{"formula": "rutile germanium(IV) oxide", "sg": "P42/mnm", "case": "-0.75% biaxial strain parallel to (110)", "xc": "PET-OMAD-S (machine-learned potential)", "energy relative to the unstrained cell [meV/atom]": 2.171, "mean in-plane stress, positive in tension [GPa]": -4.980}
{"formula": "Mn1 S4 Se2 W2", "sg": "P3m1", "xc": "r2SCAN+rVV10", "remark": "not the ground state", "density of states within about 0.2 eV of the Fermi level [states/eV per atom]": 0.156, "spin polarisation near the Fermi level [%]": 78.28, "largest spin moment on one atom [μB]": 3.315}
{"formula": "ordered Sc0.75Al0.25N", "sg": "I4/mmm", "case": "-1% biaxial strain parallel to (001)", "xc": "SevenNet-l3i5 (machine-learned potential)", "volume [Å³ per atom]": 11}
{"formula": "Ag2 C1 S3", "sg": "P21/m", "xc": "BEEF-vdW", "energy of formation [eV per atom]": 0.1}